Computed values

[PBEsol] tetragonal YPO4(110) slab, slab thickness = 12.2 Å: surface energy = 0.95 J m-2
[EAM (force field)] AuAg(11-20) slab [P-6m2, no. 187], slab thickness = 4.4 Å: surface energy = 1.16 J m-2
[PBEsol] WC-type NbN(11-20) slab [P-6m2, no. 187], slab thickness = 7.3 Å: surface energy = 3.21 J m-2
[PBEsol] MoP(10-10) slab [P63/mmc, no. 194], slab thickness = 8.3 Å (remark: doubtful: it includes the strain energy of another functional's geometry): surface energy = 1.87 J m-2
[r²SCAN] Li2PbGeS4(100) slab [I-42m, no. 121], slab thickness = 6.5 Å: surface energy = 0.43 J m-2
[PBE] W2MoSi6(001) slab [C222, no. 21], slab thickness = 6.6 Å: surface energy = 2.06 J m-2
[r²SCAN] Co2NiCu2(001) slab [Immm, no. 71], slab thickness = 12.4 Å (remark: doubtful: it includes the strain energy of another functional's geometry): surface energy = 2.77 J m-2
[PBE] Ru2GeSi [P21], (100) surface, 9.6 Å film: surface energy = 1.76 J m-2